compound, space group, theory, remark, result
Au2EuSb2Sr, P-3m1, r²SCAN+rVV10, -, solar absorptance at zero transmittance 55 %; fraction of daylight transmitted by a 10-nm-thick film 19 %; width of the energy range where the principal components of Re ε differ in sign 0.00 eV; interband ε_2 averaged over 800–2500 nm 11
AlAu6Hf, C2/m, r²SCAN, -, Re ε_r at 633 nm wavelength -9.3; imaginary part of the relative permittivity at 633 nm 26
Hf3N, P6322, r²SCAN, -, average volume per atom 17 A^3/atom
CKN5O2, P21/c, r²SCAN with spin–orbit coupling, -, valence-band spin-splitting energy 0.00 meV; valence-band spin-splitting coefficient α 0.00 eV Å; magnitude of the conduction-band spin splitting 0.00 meV; spin-splitting strength α in the conduction band 0.00 eV Å
Mg4RuGa5, I4mm, r²SCAN, -, plasma frequency 3.71 eV; √⟨v_F²⟩ 7.81 ×10⁵ m/s; resistivity–mean free path product (ρλ) 30.7 ×10⁻¹⁶ Ω m²; minimum plasma frequency 3.39 eV; largest principal value of ω_p 4.27 eV; ρλ product along the best axis 24.2 ×10⁻¹⁶ Ω m²
Na2La(CO3)(PO4), P21/m, r²SCAN, -, average volume per atom 14 A^3/atom
BaBiGa, P3m1, r²SCAN+rVV10, -, density of states effective mass for electrons 0.30 mₑ; effective conduction band density of states (300 K) 4.2e+18 cm^-3; energy distance from the lowest conduction band to the next 1.79 eV; hole effective mass m_h* 0.29 mₑ; valence band DOS mass 1.7 mₑ; effective density of states in the valence band at 300 K 5.7e+19 cm^-3
α-B2MnO4, -, r²SCAN+U, -, magnetization M 0.0 μB/atom
AgBeF4Tl, P21/m, r²SCAN, -, Tl 6s orbital occupancy per atom 1.8; occupied Tl 6s band centre relative to the VBM -2.25 eV; Tl 6p orbital occupancy per atom 0.5; occupied Tl 6p band centre relative to the VBM -3.42 eV; Ag 4d orbital occupancy per atom 9.9; occupied Ag 4d band centre relative to the VBM -0.87 eV
C4H8Br4Si, P-421c, HSE, -, "calculated smallest direct band-gap energy E_g,dir 5.51 eV; calculated SOC-corrected band gap 5.43 eV"
C16H30Si2, P-1, r²SCAN+rVV10 shifted to the HSE06 gap, -, "energy at which direct absorption first reaches 1 per micrometre 4.94 eV; calculated absorption onset energy minus bandgap 0.09 eV; energy at which direct absorption first reaches 10 per micrometre 4.99 eV; direct optical absorption coefficient α at λ = 589 nm 0.00 per μm; ideal solar cell efficiency η (thickness L = 0.5 μm, direct absorption) 0.0 %"
FeP3, P-1, r²SCAN shifted to the HSE06 gap, -, "calculated absorption onset energy minus bandgap 0.32 eV; energy at which direct absorption first reaches 10 per micrometre 2.49 eV; direct optical absorption coefficient α at λ = 589 nm 0.22 per μm; ideal solar cell efficiency η (thickness L = 0.5 μm, direct absorption) 16.6 %"
Be5Te3Se2, I-4m2, r²SCAN with spin–orbit coupling, -, valence-band spin-orbit splitting Δ_SO 0.79 eV; valence-band spin-splitting energy 0.00 meV; magnitude of the conduction-band spin splitting 0.00 meV
Pt2SnTb, P63/mmc, r²SCAN, -, elastic shear modulus 53.3 GPa; Young's modulus (Y) 142 GPa; Poisson's coefficient ν 0.33; calculated density 13.7 g/cm3; bulk modulus under hydrostatic loading 140 GPa; universal anisotropic index 0.09
AlPdY2, P4/mmm, r²SCAN, -, width of the energy range where the principal components of Re ε differ in sign 0.00 eV; interband ε_2 averaged over 800–2500 nm 20
Y3Pd3Zn8, Immm, r²SCAN, "metallic, and in good metals electrons carry most of the heat", K/G 2.66; v_l 4.36 km/s; shear wave velocity 2.18 km/s; Debye velocity 2.45 km/s; T_Debye 281 K; minimum phonon thermal conductivity 0.72 W m⁻¹ K⁻¹
NiO10Se2V2, P-1, r²SCAN+U, -, elastic constant C45 -1.4 GPa; elastic constant C46 6.9 GPa; elastic constant C56 0.2 GPa
AuCd2La, Cmcm, r²SCAN, -, plasma frequency 3.52 eV; √⟨v_F²⟩ 4.83 ×10⁵ m/s; resistivity–mean free path product (ρλ) 20.2 ×10⁻¹⁶ Ω m²; minimum plasma frequency 3.20 eV; largest principal value of ω_p 3.72 eV; ρλ product along the best axis 17.6 ×10⁻¹⁶ Ω m²
C12H16CoN6O2S2, P-1, r²SCAN+rVV10, -, avg. Bader charge (Co) 1.46 e; avg. Bader charge (C) 0.45 e; avg. Bader charge (O) -1.25 e; avg. Bader charge (N) -1.35 e; avg. Bader charge (H) 0.21 e; avg. Bader charge (S) 0.14 e
Bi2CuScSe5, Cmc21, r²SCAN+rVV10, -, calculated smallest direct gap including spin–orbit coupling (SOC) 0.47 eV
KP2Pa, R-3m, r²SCAN with spin–orbit coupling, -, valence-band spin-splitting energy 0.00 meV; valence-band spin-splitting coefficient α 0.00 eV Å; magnitude of the conduction-band spin splitting 0.00 meV; spin-splitting strength α in the conduction band 0.00 eV Å
Sc2TiPt2In3, Amm2, r²SCAN, -, scandium 3d density of states at the Fermi energy per eV per scandium atom 0.49; titanium 3d density of states at the Fermi energy per eV per titanium atom 0.97; platinum 5d density of states at the Fermi energy per eV per platinum atom 0.15; indium 5s density of states at the Fermi energy per eV per indium atom 0.026; indium 5p density of states at the Fermi energy per eV per indium atom 0.24
As2Ni9Sb, P4/mmm, r²SCAN, -, "resistivity × MFP, worst axis 15.1 ×10⁻¹⁶ Ω m²; spin polarisation of the current 71 %"
Ca3Ge3Pt, C2/m, r²SCAN, -, plasma frequency 3.01 eV; √⟨v_F²⟩ 5.44 ×10⁵ m/s; resistivity–mean free path product (ρλ) 30.9 ×10⁻¹⁶ Ω m²; minimum plasma frequency 1.97 eV; largest principal value of ω_p 4.20 eV; ρλ product along the best axis 17.1 ×10⁻¹⁶ Ω m²
CaCuTeF, P4/nmm, HSE, -, calculated energy band gap 2.7 eV
F7RhSr2, P21/c, r²SCAN, -, elastic constant C11 88.4 GPa; elastic constant C12 54.4 GPa; elastic constant C13 53.3 GPa; elastic constant C22 107 GPa; elastic constant C23 60.7 GPa; elastic constant C33 76.3 GPa
Fe2PdPt, Cmmm, r²SCAN, -, magnetization M 1.8 μB/atom
Rb3Ho(PO4)2, P-3m1, r²SCAN, -, CBM effective mass 0.47 mₑ
KPaSe4, Cmme, r²SCAN+rVV10, -, ΔE_f -1.3 eV/atom
Cu2NiZn9, P-1, r²SCAN, -, ΔE_f -0.1 eV/atom
AlCu, P4/nmm, r²SCAN, -, Cu 3d orbital occupancy per atom 9.7; E_F-referenced center of mass of the occupied Cu 3d partial DOS -4.23 eV; Al 3p orbital occupancy per atom 2.5; E_F-referenced center of mass of the occupied Al 3p partial DOS -4.73 eV
BeCu2GeTe4, I-4, r²SCAN+rVV10, -, splitting of the top two valence bands 0.00 eV